DFT results

Calculations on KCu$_{2}$Se$_{2}$ in I4/mmm (P = 1.5 GPa) with PBE yield an average DOS within approximately ±0.2 eV of the Fermi level of 0.568 states/eV per atom.

Calculations on a sheet of Bi4SeTe5 with PBEsol yield an electron affinity χ of 4.58 eV.

Calculations on Suzuki-type Li$_{6}$FeCl$_{8}$ with MACE-MPA-0 (machine-learned potential) yield a volume of 18.5 Å³/atom.

Calculations on Pb$_{2}$SbBr in P3m1 (+0.75% biaxial strain parallel to (0001)) with r2SCAN yield a reciprocal of the direction-averaged inverse hole effective mass of 0.951 mₑ, a strain energy of 0.449 meV/atom and a mean in-plane stress (negative in compression) of 0.256 GPa.

Calculations on Hf$_{2}$V in P$\bar{3}$m1 with PBEsol yield a volume of 19.2 Å³/atom.

Calculations on WMo$_{7}$N$_{8}$ in P3m1 with WC yield a volume of 10.0 Å³/atom.

Calculations on GeSi7 in R3 (-1.5% biaxial strain in the (0001) plane) with GFN1-xTB (tight binding) yield a volume of 20.1 Å³/atom.

With PBE, we obtain for InScN$_{2}$ in I$\bar{4}$2d (remark: doubtful: it includes the strain energy of another functional's geometry) an energy difference ΔE with respect to the P3m1 phase of 23.71 meV/atom.

With PBEsol, we obtain for CsRbClI in P4mm (-2.4% biaxial strain parallel to (001)) a strain perpendicular to the (001) plane of 2.246 %.

Calculations on W4SSe7 in Pm (+3.6% shear strain between [010] and [001]) with LDA yield a reciprocal of the direction-averaged inverse hole effective mass of 0.825 mₑ.

With PBE+U, we obtain for AgZnVO$_{4}$ in P4$_{1}$22 a ΔE$_{f}$ of -1.64 eV per atom.

With GFN1-xTB (tight binding), we obtain for Ti$_{2}$SeS in Imm2 an average DOS within approximately ±0.2 eV of the Fermi level of 2.708 states/eV per atom and an average electron speed at the Fermi level of 0.521 10⁵ m/s.